DFT results

Task: estimate the DFT-HSE06 result for zinc-blende Ge0.5Si0.5.
Answer: calculated least direct gap 2.50 eV, calculated band gap with spin-orbit coupling 1.04 eV, density 3.91 g/cm³ and energy above competing phases 18 meV/atom
Measurements on Ge0.5Si0.5 (alloy, amorphous) find an optical gap of 1.45 eV (film, hydrogenated a-Si,Ge:H, about 50 at.% Ge, glow discharge, Tauc plot).